Task: estimate the r²SCAN result for a defect pair of an interstitial H atom and a substitutional Nb impurity at the Hf site in monoclinic HfO2 (net charge 0 e).
Answer: QTAIM charge of a single Hf atom 3.8 Å away from the defect centre 2.65 e and QTAIM charge of a single O atom 4.3 Å away from the defect centre -1.35 e